With LDA (VWN), we obtain for L10 PdAu (space group P4/mmm, no. 123) (remark: doubtful: it includes the strain energy of another functional's geometry) a ΔH_mix from the Fm-3m end members Pd and Au of -79.00 meV atom⁻¹.